First-principles data

crystal	space group	system	functional	mean density of states in a window of roughly ±0.4 eV centred on EF [states/eV per atom]
MgLa₂Sn₉	P4/mmm, No. 123	As-for-Sn substitution (site 3 of 4), 1 in 18	hybrid DFT (HSE06)	0.445
Y₂TeSe	P6₃/mmc, No. 194	I-for-Se substitution, 1 in 8	hybrid DFT (HSE06)	0.333